Simulation summary

We ran r²SCAN ΔSCF on r²SCAN+rVV10 geometries on a surface Ti atom (bonded to 5 N, and to C of the adsorbate; level with the adsorbate-free surface's top heavy atom) beside intact adsorbed acetylacetone (enol) on clean (100) surface of TiN (coverage 0.86 per nm²) (remark: its lab check passed, but had no case like this) and found that its XPS chemical shift of Ti 2p3/2 from the substrate component is 0.23 eV, its Ti 2p3/2 XPS shift due to initial-state effects, measured from the substrate's own peak is 0.18 eV and its final-state contribution to the Ti 2p3/2 core-level shift relative to the substrate peak is 0.05 eV.